Calculated properties

crystal & symmetry & theory & net magnetic moment μ [μB/atom] \\
\hline
silver telluride Ag8Te & P4/nmm & r²SCAN+rVV10 & 0.00 \\
tantalum rhenium phosphide Ta2ReP & I-42m & r²SCAN+rVV10 & 0.00 \\
B5 O10 Tl1 Zn1 & P21/c & DFT (r2SCAN) & 0.00 \\
Sc4 Se1 Te5 & C2/m & r²SCAN+rVV10 & 0.00 \\
Be3 O8 P2 & R3 & DFT (r2SCAN) & 0.00 \\
Bi1 In1 O6 Sn4 Zn6 & Pm & r²SCAN+rVV10 & 0.00 \\
La3BiSe3 & P213 & DFT (r2SCAN) & 0.00 \\
In(OH)S & Cmc21 & HSE06+D3 & 0.00 \\
Ti3TaVO11 & P21/m & r²SCAN+rVV10 & 0.00 \\
Ca2 Mg4 N4 O5 Sr5 & R3m & DFT (r2SCAN) & 0.00 \\
Au4 Co2 Mn5 Rh2 Si1 & Cmmm & DFT (r2SCAN) & 0.00 \\
Li2 Mg1 Se4 Si2 Te2 & P1 & DFT (r2SCAN) & 0.00 \\
O24 Sr8 Ti7 & Cmce & r²SCAN+U & 0.00 \\
cobalt nickel beryllium boride CoNiBeB & F-43m & DFT (r2SCAN) & 0.00 \\
LiWMoAl2B2 & Cmcm & DFT (r2SCAN) & 0.00 \\
Al1 Au2 Ni2 Rh1 Zn3 & I4mm & DFT (r2SCAN) & 0.00 \\
mercury zinc fluoride Hg3ZnF4 & R-3 & r²SCAN+rVV10 & 0.00 \\
D019 Ni3Sn & - & DFT (r2SCAN) & 0.00 \\
Zr-Cu-Zn compound ZrCu2Zn3 & P6/mmm & DFT (r2SCAN) & 0.00 \\
Ni-Au-In-Ga compound Ni3Au6In17Ga & P31m & DFT (r2SCAN) & 0.00 \\
cesium sodium yttrium hydride Cs2NaYH6 & Fm-3m & hybrid DFT (HSE06) & 0.00 \\
Au-Al compound AuAl & P4/nmm & DFT (r2SCAN) & 0.00 \\
lithium hafnium nitride Li3Hf9N11 & P-3m1 & DFT (r2SCAN) & 0.00 \\
indium gallium nitride In3GaN4 & Pmn21 & HSE06+D3 & 0.00 \\